First-principles data

Formula  Symmetry  Case  Method  Result
Si  Fd-3m  interstitial Cr at the Frank partial of vacancy type, Burgers vector 1/3⟨111⟩, line along ⟨110⟩, fault plane (111), core structure: 5/7 ring, with every atom fourfold, one defect per 15.4 Å of line  r2SCAN meta-GGA  d_min(Cr–X) in bulk, X = any neighboring atom, charge state +1 2.47 Å; q_Löwdin(Cr), bulk, defect charge +1 0.72 e; Hirshfeld moment on the Cr atom in the bulk crystal (q = +1) 3.52 μ_B
SiC  P63mc  Cr on Si's site at the Si core of the basal 90° Shockley partial, 4H polytype, Burgers vector 1/3⟨1-100⟩, line along ⟨11-20⟩, glide plane (0001), core structure: glide set, with the single-period reconstruction, one defect per 12.3 Å of line  r2SCAN meta-GGA  Cr nearest-neighbour distance at the dislocation core (q = 0) 1.92 Å; q_Löwdin(Cr) at the dislocation core, defect charge q = 0 0.97 e; Hirshfeld magnetic moment of Cr at the dislocation core in charge state 0 2.36 μ_B; distance from the dislocation core center to the most stable site, q = 0 1.2 Å; excess Voronoi volume, in the undecorated dislocation core, of the lowest-energy site for defect charge 0 10.5 %